When Ge2Si (space group I-4m2, #119) (-1% biaxial strain parallel to (110)) is calculated with rev-vdW-DF2 (remark: doubtful), the electron effective mass m* is 0.26 m₀.
When KN2O8Sb (space group R-3, #148) is calculated with GGA-PBE, the electron effective mass m* is 0.84 m₀.
We ran GGA-PBE on Cs2ClBr (space group C2/m) (-0.8% biaxial strain in the (001) plane) and found that its electron effective mass m* is 0.40 m₀.
When cesium lithium tin nitride (CsLiSnN2) (space group P-4m2, #115) (+1% biaxial (001) strain at constant perpendicular cell length) is calculated with GGA-PBEsol, the electron effective mass m* is 0.20 m₀.